formula; method; remark; result
the reaction Rh(EtCp)* → Rh* + (EtCp)* on Rh(100); RPBE//rev-vdW-DF2; DFT didn't follow the whole path; forward barrier Ea,fwd, referenced to the adsorbed reactant 1.72 eV
loss of one Cl atom from adsorbed CH3Cl to the Cu(111) surface, leaving CH3* and Cl*; rev-vdW-DF2; this method missed its lab check; "forward barrier Ea,fwd, referenced to the adsorbed reactant 0.80 eV; transition-state level on the energy profile, with the gas-phase reactant as zero 0.48 eV"